| Formula | Symmetry | System | Method | Result |
|---|---|---|---|---|
| Fe$_2$Si$_3$ | No. 164 | - | GGA-PBEsol | electronic density of states near the Fermi level (within about 0.4 eV) 0.620 states/eV per atom |
| AlAu | No. 187 | point defect $\mathrm{In_{Al}}$, dopant: In, 5.56% | MS-B86bl | electronic density of states near the Fermi level (within about 0.4 eV) 0.297 states/eV per atom |
| WNb$_2$TiC$_2$ | No. 6 | point defect $\mathrm{O_{C}}$ (next to 5 Nb and 1 Ti), substitution level 1/8 | vdW-DF3-opt2 | electronic density of states near the Fermi level (within about 0.4 eV) 0.458 states/eV per atom |
| Ge$_7$SiC$_4$ | No. 156 | point defect $\mathrm{Ge_{C}}^{0}$ (site 1 of 4), 36-atom supercell | r2SCAN+SOC | electronic density of states near the Fermi level (within about 0.4 eV) 0.163 states/eV per atom |
| TiHfP | No. 157 | point defect $\mathrm{V_{P}}^{0}$ (next to 3 Hf and 6 Ti), 27-atom supercell | GGA-PBEsol | electronic density of states near the Fermi level (within about 0.4 eV) 0.621 states/eV per atom |
| RhIr$_4$Nb$_5$ | No. 123 | - | GGA-PBEsol | electronic density of states near the Fermi level (within about 0.4 eV) 0.805 states/eV per atom |
| CaCuO2 | P4/mmm | Si substituting for Cu, 1 in 8 | LDA | electronic density of states near the Fermi level (within about 0.4 eV) 0.237 states/eV per atom |
| Al$_3$Zr$_5$ | No. 69 | - | rMS-RPBEl | electronic density of states near the Fermi level (within about 0.4 eV) 0.913 states/eV per atom |
| TiZr$_2$Se$_3$Te$_3$ | No. 8 | point defect $\mathrm{Br_{Se}}$ (next to 3 Zr), substitution level 1/9 | r2SCAN+D3(BJ) | electronic density of states near the Fermi level (within about 0.4 eV) 0.376 states/eV per atom |
| Sn$_2$IrCoMg$_2$ | No. 115 | - | GGA-PBEsol | electronic density of states near the Fermi level (within about 0.4 eV) 0.529 states/eV per atom; Voigt–Reuss–Hill shear modulus 30.03 GPa; aggregate Young's modulus Y (VRH) 80.85 GPa; mixing energy relative to MgCoSn and MgIrSn in the P4/nmm structure 8.149 meV per atom; VRH Poisson's ratio 0.346 |
| TaZrC$_2$ | No. 166 | point defect $\mathrm{Ti_{Zr}}$, substitution level 1/8 | r2SCAN+SOC | electronic density of states near the Fermi level (within about 0.4 eV) 0.252 states/eV per atom |
| Al$_2$V$_5$C$_3$ | No. 166 | point defect $\mathrm{Vac_{C}}^{0}$ (site 2 of 2), 40-atom supercell | GGA-PBEsol | electronic density of states near the Fermi level (within about 0.4 eV) 0.525 states/eV per atom |
| TiIrCuAl6 | P4mm | neutral Al vacancy (next to 6 Al, 2 Cu and 2 Ir), 36-atom cell | GGA-PBEsol | electronic density of states near the Fermi level (within about 0.4 eV) 0.479 states/eV per atom |
| In$_2$Mg$_2$Ca$_2$Ba | No. 166 | point defect $\mathrm{Sn_{In}}$, substitution level 1/8 | MS0 | electronic density of states near the Fermi level (within about 0.4 eV) 0.505 states/eV per atom |
| Mg$_3$Ba$_4$ | No. 139 | point defect $\mathrm{Sr_{Ba}}$ (4-fold site), substitution level 1/20 | SG4 | electronic density of states near the Fermi level (within about 0.4 eV) 1.058 states/eV per atom |
| NbZr$_3$S$_8$ | No. 166 | point defect $\mathrm{S_{i}}^{0}$, 24-atom supercell | r2SCAN+rVV10 | electronic density of states near the Fermi level (within about 0.4 eV) 0.350 states/eV per atom |
| Rh$_2$LaP$_2$ | No. 154 | point defect $\mathrm{La_{Rh}}^{0}$ (site 2 of 2), 30-atom supercell | r²SCAN | electronic density of states near the Fermi level (within about 0.4 eV) 0.491 states/eV per atom |
| CrAg7 | Fm-3m | neutral Ag-on-Cr antisite, 32-atom cell | HSE | electronic density of states near the Fermi level (within about 0.4 eV) 0.251 states/eV per atom; spin polarization near the Fermi level -5.04 %; net spin magnetization integrated over the cell 13.8 μ_B; largest on-site spin moment 4.279 μ_B |
| Ca2Ru2O7 | I41/amd | Ta substituting for Ru, 1 in 8 | TM | electronic density of states near the Fermi level (within about 0.4 eV) 0.621 states/eV per atom |
| Cu$_5$Ge | No. 12 | point defect $\mathrm{Cu_{Ge}}^{0}$, 36-atom supercell | HSE | electronic density of states near the Fermi level (within about 0.4 eV) 0.240 states/eV per atom |
| Ru$_2$B$_3$ | No. 194 | point defect $\mathrm{Y_{Ru}}$, dopant: Y, 6.25% | GGA-PBEsol | electronic density of states near the Fermi level (within about 0.4 eV) 0.254 states/eV per atom |
| Ti3CoAl8 | P2/m | neutral Al vacancy (site 4 of 5), 24-atom cell | r2SCAN+rVV10 | electronic density of states near the Fermi level (within about 0.4 eV) 0.556 states/eV per atom |
| AlNb$_4$C$_3$ MAX phase | - | point defect $\mathrm{Cd_{Nb}}$ (3-fold site), dopant: Cd, 4.17% | r²SCAN | electronic density of states near the Fermi level (within about 0.4 eV) 0.286 states/eV per atom |
| LaCoPdP2 | Cmme | In substituting for Pd, 1 in 6 | GGA-PBEsol | electronic density of states near the Fermi level (within about 0.4 eV) 0.393 states/eV per atom |